First-principles data

Q: What does r2SCAN + Boltzmann transport with a constant mean free path give for orthorhombic Cd$_2$Ca in #74 (r²SCAN geometry, a < b < c setting) (remark: this method missed its lab check; the bands' parts of the mean Hall coefficient nearly cancel, so unequal scattering could change even its sign)?
A: The 295 K Hall concentration (unsigned, from the mean Hall coefficient) is 57.8 ×10²² cm⁻³ and the ratio of Hall mobility to mean free path (in nm) at 295 K is 0.0726 cm²/Vs.

Q: What does r2SCAN+rVV10 give for the 8-formula-unit SrHfO$_3$ perovskite supercell with 1 Sc substituted for Hf and 1 F for O (lowest-energy config. found, stress σ = 0, s.g. P1) (remark: not checked against measurements)?
A: The O-projected weight of the valence band edge is 0.94, the relative contribution of Hf orbitals to the CB edge is 0.81, the relative contribution of Sr orbitals to the CB edge is 0.10 and the relative contribution of O orbitals to the CB edge is 0.06.

Task: estimate the PBEsol on HSE06 geometries result for the model's 24 O atoms bonded to two Si in the amorphous SiO2 on the channel's upper face in a stack of HfO$_2$/SiO$_2$ bilayer on (001) silicon (remark: atoms' shifts narrowly missed their lab check; one small model of the interface).
Answer: average initial-state O 1s XPS shift from the mean binding energy inside the amorphous SiO$_2$ on the top side of the channel -0.01 eV, minimum O 1s core-level binding-energy shift (initial-state approximation, referenced to the mean inside the amorphous SiO$_2$ layer on the upper face of the channel) -0.23 eV and initial-state shift of the oxygen 1s binding energy (highest value, relative to the mean inside the amorphous SiO$_2$ on the channel's upper face) 0.40 eV

Q: What does HSE06 on r2SCAN+rVV10 geometries give for yttrium replacing hafnium paired with a vacancy of oxygen at the 180-degree domain wall on (010) in polar orthorhombic (Pca21) Hf$_{0.5}$Zr$_{0.5}$O$_2$ (tetragonal pattern preserved, polar layers aligned, layered cation ordering along c, charge state +1, defect at (0, 0, 0) and (0.25, -0.25, 0.25) in the nonpolar parent cell, 3-fold coordinated O site, one defect per 53 Å² of wall area, wall motion with O remaining inside its cation tetrahedron) (remark: not checked against measurements; the wall slides freely from some places; a well on the path isn't counted; uncorrected for its images' field, which can attract the wall)?
A: The overall activation energy for the domain wall to cross the defect, easier direction is 0.568 eV and the ΔE$_{barrier}$ for the DW to pass the defect, overall, harder direction is 0.644 eV.

Task: estimate the HSE06 on r2SCAN geometries result for an H atom (neighbours Ga at 1.61 Å (which has 3 O), Zn at 1.83 Å (3 O); nearest O at 2.61 and 2.66 Å) at an O vacancy holding one H (charge +1; as H on metal; the missing O was bonded to 2 Ga and 2 Zn; nearest metals Zn at 1.7 Å, Ga at 1.7 Å, Ga at 2.3 Å, Zn at 2.6 Å and Zn at 3.6 Å) in amorphous InGaZnO$_4$ (a-InGaZnO$_4$) (remark: such values missed their lab check, which had only other elements; a learned potential made the glass).
Answer: C_Q (e²qQ/h) of ²H 0.078 MHz and asymmetry parameter of the nuclear quadrupole interaction 0.22

Q: What does HSE06 give for a vacancy of Hf in HfSiO4 in I41/amd (net spin 1 μB at charge -3 and 0 μB at charge -4) (remark: one charge is never the lowest (negative U))?
A: The configuration coordinate displacement ΔQ for the -3/-4 transition is 2.62 amu^½ Å and the largest shift in atomic position between the relaxed -3 and -4 charge states is 0.17 Å.

Task: estimate the r2SCAN+rVV10//PBE0-D3(BJ) result for the gas-phase reaction CH3F → CH3 + F (remark: not checked against measurements).
Answer: reaction enthalpy at 298 K 445.0 kJ/mol

Q: What does RPBE give for a Mo$_{\mathrm{Si}}$ center in cubic CoSi in #198 (remark: not checked against measurements)?
A: The formation energy relative to the most stable Mo site in the extreme Co-rich limit, where a native defect has zero formation energy is 0.00 eV, the formation energy relative to the most stable Mo site in the extreme Si-rich limit, where a native defect has zero formation energy is 2.01 eV and the formation energy relative to the most stable Mo site, at the midpoint of the chemical potential range is 0.29 eV.

Task: estimate the ωB97M-V//ωB97X-D3(BJ) result for the reaction TaF$_3$Cl(g) → TaF$_2$Cl(g) + F(g) (remark: not checked against measurements).
Answer: bond cleavage energy at 0 K 5.71 eV

Q: What does PBE0-D3(BJ)/SMD//B3LYP-D4 with 12 explicit outer waters give for the aqueous equilibrium [ReO3(OH)(H2O)] + H2O2 ⇌ [ReO2(O2)(OH)(H2O)] + H2O (ligand, in any protonation state: peroxide) (remark: not checked against measurements, and ωB97M-V/SMD's mean absolute error on binding constants is 1.8 log units; a species may have a lower form; a species often fell apart among outer waters)?
A: The log_10 K (25 °C) is -2.0.

Task: estimate the scalar-relativistic r2SCAN result for an isolated pair of neutral He and Zn atoms (lowest electronic state found, positive if the Zn end is positive).
Answer: dipole moment at R = 0.25 Å -0.17 D, dipole moment at R = 0.3 Å -0.23 D, dipole moment at R = 0.35 Å -0.31 D, dipole moment at R = 0.4 Å -0.40 D, dipole moment at R = 0.45 Å -0.52 D and dipole moment at R = 0.5 Å -0.66 D

Task: estimate the r2SCAN on HSE06 geometries result for the O$_{\mathrm{N}}$–H$_{\mathrm{i}}$ center in sinoite (Si$_2$N$_2$O) (charge -1, spin 1/2, about C1 symmetry, nucleus: Si with 1 H at 1.47 Å, 1 O at 1.66 Å, 2 N at 1.80 to 1.81 Å and 1 Si at 2.48 Å, 2.48 Å from the atom with the most spin) (remark: this charge is never the stable one; the isotropic part lacks core polarization).
Answer: isotropic ²⁹Si hyperfine parameter A$_{iso}$ -6.63 MHz and anisotropic ²⁹Si hyperfine constant b (A∥ = a + 2b) -15.8 MHz

Task: estimate the transition-state theory on rev-vdW-DF2//r2SCAN+rVV10 result for the reaction O-H* + MoCl5 → O-MoCl4* + HCl at a full inhibitor layer of (dimethylamino)trimethylsilane (bound by SiMe3(NMe2) + H* → SiC3H9* + C2H7N; 2.8 per nm²) on amorphous SiO$_2$ film surface with an areal OH density of 4.1/nm² (supercell area 1.45 nm², p$_{gas}$ = 10 Pa) (remark: not checked against measurements; an unconfirmed saddle; one patch of a glass that a learned potential made; the separated products may be too high; the slab has a lower form; with estimated vibrations).
Answer: log10 of the net rate per site in s⁻¹ at 250 °C, for this reaction in the absence of competing ones -19.2, log10 of the net rate per site in s⁻¹ at 400 °C, for this reaction in the absence of competing ones -15.1 and log10 of the net rate per site in s⁻¹ at 550 °C, for this reaction in the absence of competing ones -12.4

Task: estimate the r2SCAN+rVV10 result for the reaction GeH2* → Ge* + H2(g) (elimination from an adsorbed fragment; the group's H leaves with one of its own H atoms) bridging neighbouring atoms of two dimers in one row (Si and Si) on 2×1-reconstructed Si(001), otherwise H-terminated (slab model with a 2.36 nm² lateral cell) (remark: not checked against measurements).
Answer: reaction energy including product desorption 0.67 eV, reaction energy with products still adsorbed 0.65 eV and energy required to desorb the gaseous product 0.02 eV

Q: What does r2SCAN-D4/SMD//B3LYP-D4 give for the hydrolysis of the Si–C bond of Si(OH)$_2$F-CH$_3$ (a low-k organosilicate cluster model) in aqueous solution (pure water, 3 explicit water molecules added, direct reaction, no adduct formed) (remark: this method missed its lab check; the change with temperature is unreliable)?
A: The base-10 logarithm of the per-bond Eyring rate (s⁻¹) in neat water at 80 °C is -12.8 and the base-10 logarithm of the per-bond Eyring rate (s⁻¹) in neat water at 160 °C is -9.8.

Task: estimate the r2SCAN result for S substitution for W at the (112)[1$\bar{1}$0] symmetric tilt GB in C11b-type WSi$_2$ (most energetically favourable site, 1 impurity atom per 0.82 nm²).
Answer: shortest S-Si distance from the solute 2.33 Å, shortest S-W distance from the solute 2.57 Å and volume of the Voronoi polyhedron around the S solute 16.4 Å³

Task: estimate the HSE06 ΔSCF on r2SCAN+rVV10 geometries result for an O atom (bonded to C, and to In of the surface) of intact adsorbed acetic acid on pristine InP(110) (adsorbate coverage of 0.68 per nm²) (remark: not checked against measurements; less sure, as electrons probably drifted into a level that the hole pulls down).
Answer: O 1s core-electron binding energy shift (ΔCEBE) relative to O bound to C in an isolated AcOH molecule -0.62 eV

Task: estimate the CCSD(T)//ωB97X-D3(BJ) result for gaseous Zn(nBu) (name: butylzinc) (remark: not checked against measurements).
Answer: vertical IP 6.92 eV, adiabatic ionization energy (AIE) 6.71 eV, vertical electron affinity (VEA) 0.76 eV, EA_ad 0.84 eV and VDE (anion) 0.93 eV

Task: estimate the ωB97M-V//ωB97X-D3(BJ) result for the gas-phase dissociative electron attachment e⁻ + Zn(OAc)2 → Zn(OAc)⁻ (rearranged) + OAc (remark: not checked against measurements).
Answer: thermodynamic threshold (T = 0 K) 2.71 eV

Task: estimate the B2GP-PLYP-D3(BJ)//ωB97X-D3(BJ) result for the gas-phase dissociative ionization e⁻ + Nb(vinyl)F4 → NbF4 + C2H3⁺ + 2 e⁻ (remark: not checked against measurements).
Answer: thermodynamic threshold (T = 0 K) 11.37 eV

Task: estimate the r2SCAN ΔSCF on r2SCAN+rVV10 geometries result for a surface Hf atom (bonded to 6 O, and to F of the adsorbate; 1.6 Å below the adsorbate-free surface's top heavy atom; one of 2 alike) beside intact adsorbed MoF6 on hydroxylated monoclinic HfO2(-111), with 2.3 terminal OH and 2.3 bridging OH per nm² (coverage 0.76 per nm²) (remark: its lab check passed, but had no case like this; partly dissociated, with a bond stretched by over 18%; less sure for a transition metal in a compound).
Answer: binding energy offset of the hafnium 4f7/2 photoemission peak from the substrate's own peak 0.27 eV, Hf 4f7/2 CLS in the initial-state approximation, relative to the substrate peak 0.08 eV and core-hole screening contribution to the Hf 4f7/2 BE shift relative to the substrate signal 0.19 eV

Q: What does LAK on r2SCAN geometries give for an In atom (bonded to 6 O; 2.80 Å from the defect) at interstitial H (charge -1; as a hydroxyl; nearest metals In at 2.5 Å, Zn at 2.7 Å, In at 2.8 Å, In at 2.8 Å and In at 3.1 Å) in amorphous In-Ga-Zn oxide (In:Ga:Zn = 2:1:3) (remark: such values missed their lab check, which had only other elements; a learned potential made the glass; it may ionize in a larger cell; metals trap two of the electrons, and in HSE06 such forms are almost never as stable as charge +1; includes a lasting rearrangement of the glass)?
A: The C_Q(¹¹⁵In) is 219 MHz.

Task: estimate the PBEsol on HSE06 geometries result for a Cr$_{\mathrm{Zn}}$ center in wurtzite ZnO (charge +2, spin 1, about C3v symmetry, nucleus: Cr with 4 O at 1.78 to 1.79 Å, part of the defect and with the most spin).
Answer: atomic spin population (Voronoi partitioning) 1.782 electrons

Task: estimate the HSE06 result for the C$_{\mathrm{N}}$–V$_{\mathrm{N}}$ center in wurtzite AlN (charge -1, spin 1/2, about Cs symmetry, nucleus: Al with 2 N at 1.90 Å and 1 C at 1.92 Å, 3.15 Å from the atom with the most spin).
Answer: ²⁷Al C$_Q$ 12.5 MHz, nuclear quadrupole coupling asymmetry η 0.76, atomic spin population (Voronoi partitioning) 0.142 electrons, PAW-sphere s spin population of the atom 0.019 electrons, p-projected spin magnetization within the atom's PAW sphere 0.028 electrons and d-orbital spin population in the atom's PAW sphere 0.006 electrons